Calculated properties

Compound	Symmetry	System	Method	Remark	Result
RbCrSe2(11-20)	R3m, no. 160	5.7 Å thick film	HSE06	doubtful: the cell's symmetry or starting geometry may have kept it from a lower structure	conduction band minimum below the vacuum level 2.96 eV
Al5Ge	Cmmm	-	OFR2	-	density of states within about 0.4 eV of the Fermi energy 0.404 states/eV per atom